First-principles data

Within PBEsol + Boltzmann transport with a constant mean free path, Pt2Ca5 (C2/c) (r2SCAN structure, axes b < c < a) (remark: not checked against measurements) is found to have a [ρ(B) − ρ(0)]/ρ(0) (orbital, B ⊥ J, mean of three axes, Bλ = 100 T nm) of 3.5 %, a [ρ(B) − ρ(0)]/ρ(0) (orbital, B ⊥ J, mean of three axes, Bλ = 1000 T nm) of 79 %, an orbital Δρ∥/ρ0 averaged over three axes at Bℓ = 100 T·nm of 2.0 % and an orbital Δρ∥/ρ0 averaged over three axes at Bℓ = 1000 T·nm of 43 %. Within r2SCAN+rVV10, a polar o-phase (Pca21) ZrO2 (011) film with 8 layers of metal ions and vacuum on both sides (polar axis c, with 5 H2O taken up on each face per 38 Å² cell) (remark: not checked against measurements) is found to have a mean Bader charge of H2O bound to no cations (at the polarization's negative face) of -0.01 e, an average cation–H2O bond length for 1-fold coordinated H2O on the negative polar surface of 2.32 Å and an average Bader charge qB of H2O attached to 1 cation on the negatively polarised face of 0.01 e. Within r2SCAN+rVV10, the reaction Ru(PhEt)(Et-chd) → C16H21Ru* + H* (by C-H scission; Ru(PhEt)(Et-chd) = (1-ethyl-1,4-cyclohexadiene)(ethylbenzene)ruthenium) on amorphous WO3 with 4.1 OH per nm² (a model of tungsten's native oxide) (1.46 nm² cell) (remark: this method missed its lab check on barriers; a lower path may exist; an electron probably moves on adsorption; crowded by its periodic images; may be too low, as electrons probably enter the slab's coarsely sampled conduction band; one patch of a glass that a learned potential made; the adsorbed molecule is an ion; the path was followed in a higher electronic state) is found to have an activation barrier from the adsorbed state of 1.42 eV. Within HSE06//r2SCAN+rVV10, AlN(10-10), with one OH on each top Al and one H on each top N, after adsorbing 4.3 HCl per nm² (0.93 nm² cell) (remark: a rebuilt layer, which a real surface needn't reach; the starting surface has a lower form) is found to have a valence band maximum of the slab's upper half relative to vacuum of -8.24 eV and a lowest unoccupied state in the upper half of the slab, referenced to the vacuum level of -2.79 eV.